Computed values

[r2SCAN+rVV10] (111) surface of iridium with 25% of its fcc hollows occupied by oxygen in a 2×2 superstructure, surface Ir atom (bonded to 9 Ir, and to N of the adsorbate; 1.1 Å below the adsorbate-free surface's top heavy atom) beside intact adsorbed HNEtMe, surface concentration Γ = 0.98 nm⁻²: shortest bond length Ir-Ir = 2.71 Å, longest bond length Ir-Ir = 2.79 Å, bond length Ir-N (to the adsorbate) = 2.20 Å